First-principles data

At the evGW0 from PBE level, potassium germanium bromide (R3c) shows an evGW0 direct band gap of 3.22 eV.
According to HSE06, KNaTeO3 (R3c) has a calculated band-gap energy of 5.0 eV.
According to r2SCAN, ThIrSb (P-62m) has a V/N of 23 Å^3/atom.
According to r2SCAN, fcc gallium (spin-paired calculation) has a calculated band-gap energy of 0.0 eV. Experiment gives Ga (Cmce) a band gap of 0 eV (a metal, no gap).